DFT results

We ran DD-PBE0 + transition-state theory with r2SCAN prefactors on an O vacancy in amorphous InGaZnO4 (cooled at 3 K/ps) (168-atom sample no. 7) (remark: a learned potential made the glass; not checked against measurements) and found that its log10 of the defect's diffusivity in cm²/s (charge +2, at 100 °C) is -20.8, its log10 of the defect's diffusivity in cm²/s (charge +2, at 200 °C) is -17.0, its log10 of the defect's diffusivity in cm²/s (charge +2, at 300 °C) is -14.5 and its log10 of the defect's diffusivity in cm²/s (charge +2, at 400 °C) is -12.7.